| Crystal | Case | Functional | a-axis lattice constant [angstrom] | Unit-cell edge length b [angstrom] | Mean nearest-neighbour distance [angstrom] | Thickness excluding van der Waals radii [angstrom] | Minimum first-shell distance around Ga [angstrom] | Maximum first-shell bond length around gallium [angstrom] |
|---|---|---|---|---|---|---|---|---|
| ordered GaTeCl₀.₅I₀.₅ | isolated sheet | GGA-PBEsol | 4.120 | 5.842 | 2.464 | 5.582 | 2.208 | 2.655 |